Calculated properties

Formula  Symmetry  System  Method  Remark  Result
otherwise clean Ge(111)2×2 with adatoms  -  reaction I* + H* → HI(g) (recombinative desorption) at an adatom and the nearest rest atom (Ge-I and Sn-H), 1.66 nm² cell  RPBE//r²SCAN+rVV10  not checked against measurements  ΔE_rxn (separated products) 0.81 eV; energy change of reaction up to the adsorbed products 0.89 eV; desorption energy of the gaseous product -0.08 eV
amorphous Al₂O₃ bearing F, in a rearranged configuration  -  one impact of a neutral 35 eV Ar atom, incident along the normal, on a line that passes 1.32 Å from F 0.7 Å above the top and 1.45 Å from Al 0.5 Å below the top, slab at 0 K, depths below the host's highest atom, negative above it  r²SCAN molecular dynamics  one trajectory, not a mean; a learned potential made the glass  instantaneous projectile kinetic energy (t = 32 fs) 14.02 eV; instantaneous projectile kinetic energy (t = 34.8 fs) 10.53 eV; instantaneous projectile kinetic energy (t = 58.1 fs) 4.20 eV; instantaneous projectile kinetic energy (t = 90.7 fs) 1.82 eV; instantaneous projectile kinetic energy (t = 131.7 fs) 2.90 eV; instantaneous projectile kinetic energy (t = 165.2 fs) 3.16 eV
amorphous indium-gallium oxide (2:1 In:Ga)  -  O atom (neighbours Ga at 1.83 Å (which has 4 O), In at 2.10 Å (6 O), In at 2.40 Å (5 O); 2.37 Å from the defect) at interstitial H (charge -1; as H on metal; nearest metals In at 1.9 Å, In at 2.0 Å, In at 2.3 Å, Ga at 3.2 Å and In at 3.3 Å)  HSE06 ΔSCF on r²SCAN geometries  not checked against measurements; a learned potential made the glass; usually not the lowest form at this charge; without the cell's charged background, about 0.2 eV higher per unit of positive charge  O 1s core-level binding energy shift relative to the O average in the defect-free film -0.76 eV
AlP (F-43m) with S replacing 3.12% of the P atoms (7.6×10²⁰ cm⁻³)  -  periodic array of neutral dopants, at the undoped r2SCAN lattice, no spin-orbit coupling  LAK on r²SCAN geometries  not checked against measurements  EF − EC (rigid-band approximation, undoped host at the same electron concentration) 0.324 eV; rigid-band DOS at EF of the host at the same n-type carrier concentration 4.1e+21 per eV per cm³
Si0.5Ge0.5(100)-(2×1), with one Cl on each dimer atom  -  etch step (*Ge)2SiCl2 → the surface without it + SiCl2(g) (SiCl2 leaving; once the site has reacted with 1 HCl), at the Si that starts bonded to Cl at 2.05, Cl at 2.07, Ge at 2.40 and Ge at 2.41 Å, whose 2.41 Å bond breaks, whose 2.40 Å bond breaks, 1.22 nm² cell  r²SCAN+rVV10  includes the strain of a crowded layer; one random arrangement of the alloy; the saddle may be that of another motion  ΔZPE for the barrier (transition state minus initial state) -0.05 eV
clean GaAs(110)  -  band of the antisymmetric Mo-O stretch of O bonded to Ga and Mo (one mode per cell) at the reacting site after the step MoO2Cl2 → MoO2Cl* + Cl*, 1.4 nm² cell  rev-vdW-DF2  not checked against measurements; the product may have lower forms  IIR per cell (E ⊥ surface) 0.0 km/mol
bare θ-TaN(0001), ending in Ta  -  C atom (in C4H12NSi; bonded to 3 H and Si, and to Ta of the surface) of reacted SiMe2(NMe2)2 (split into C4H12NSi (on Ta) and C2H6N (on Ta)), coverage 1.12 per nm²  r²SCAN ΔSCF on r²SCAN+rVV10 geometries  its lab check passed, but had no case like this; the surface is metastable, as it has a lower form; other products may be lower  C 1s BE (vs. EF, one-point calibration to experiment) 283.77 eV
amorphous gallium-zinc oxide (2:1 Ga:Zn)  -  19 O atoms (those within 4 Å of the defect) at an O vacancy with one H 3.4 Å away (charge +1; as H on metal; the missing O was bonded to 2 Ga and 1 Zn; the metals nearest to the vacant site are Ga at 1.7 Å, Ga at 2.0 Å, Zn at 2.1 Å, Ga at 3.3 Å and Zn at 3.4 Å)  r2SCAN  not checked against measurements; a learned potential made the glass; without the cell's charged background, about 0.2 eV higher per unit of positive charge  average initial-state O 1s core-level binding energy shift relative to the same atoms in the defect-free structure 0.00 eV
gaseous Fe(O2CH)2  -  name: bis(formato)iron  binary-encounter-Bethe (BEB) theory on G0W0 levels//ωB97X-D3(BJ)  not checked against measurements  σ_max (total electron-impact ionization) 13.3 Å²; electron kinetic energy at the ionisation cross-section peak (E_peak) 100 eV
silicon (Si)  #227  He_i at the 90° Shockley partial, Burgers vector 1/6⟨112⟩, line along ⟨110⟩, glide plane (111), core structure: glide set, with the double-period reconstruction, one defect per 15.4 Å of line  r2SCAN  -  shortest interatomic distance from He in the bulk crystal (charge state 0) 2.40 angstrom; Lowdin charge of He, bulk defect in charge state 0 0.06 e; relaxation volume in the bulk, charge state 0 4.4 Å^3
V_O–2H complex near the Al₂O₃/GaN(0001) interface  -  4.8 Å into the amorphous Al2O3 from interface 1, the Ga face, (0001), of GaN against Al2O3  HSE06  one site in one model  M_tot (spin) for charge state +2 0.00 Bohr magnetons
an O vacancy with added H near the interface of SiO2 on the polar faces of GaN  -  2.5 Å into the amorphous SiO2 from interface 1, the Ga face, (0001), of GaN against SiO2  r2SCAN  one site in one model; one charge is only metastable; the passivant doesn't stay bonded at the defect; the same calculation in HSE06 missed its lab check  E(+1/0) − EV, with EV of GaN 2.45 eV